A Ga atom (neighbours O at 1.85, 1.85, 1.89 and 1.91 Å; nearest metal Ga at 2.99 Å; 4.38 Å from the defect) at an O vacancy (charge +1; the missing O was bonded to 3 Ga; nearest metals Ga at 1.8 Å, Ga at 1.9 Å, Ga at 2.6 Å, Ga at 3.1 Å and Ga at 3.5 Å) in Ga2O3 in the amorphous phase was studied in HSE06 on r2SCAN geometries (remark: not checked against measurements; a learned potential made the glass; this method's Ga and In couplings were 30 to 70% too small in two measured radicals; the isotropic part lacks core polarization; this form is never the stable one in HSE06), where its ⁶⁹Ga Fermi-contact hyperfine constant equals 77.0 MHz, its ⁶⁹Ga principal hyperfine coupling (smallest in magnitude) equals 73.3 MHz, its principal ⁶⁹Ga hyperfine coupling constant of intermediate magnitude equals 73.8 MHz and its principal ⁶⁹Ga HFCC (largest in magnitude) equals 83.9 MHz.

Within DFT-r2SCAN, a Ga atom (neighbours O at 1.85, 1.87 and 1.87 Å; nearest metal Ga at 3.15 Å; 1.87 Å from the defect) with the most spin in its sphere at an O vacancy (charge +1; the missing O was bonded to 1 In, 1 Ga and 1 Zn; nearest metals Ga at 1.9 Å, In at 2.1 Å, Zn at 2.2 Å, Ga at 3.6 Å and Ga at 3.7 Å) in amorphous InGaZnO4 cooled from the melt at 3 K/ps (remark: not checked against measurements; a learned potential made the glass; this method's Ga and In couplings were 30 to 70% too small in two measured radicals; the isotropic part lacks core polarization; this form is never the stable one in HSE06) is found to have a ⁶⁹Ga Fermi-contact hyperfine constant of 2446 MHz, a ⁶⁹Ga principal hyperfine coupling (smallest in magnitude) of 2376 MHz, a principal ⁶⁹Ga hyperfine coupling constant of intermediate magnitude of 2377 MHz and a principal ⁶⁹Ga HFCC (largest in magnitude) of 2584 MHz.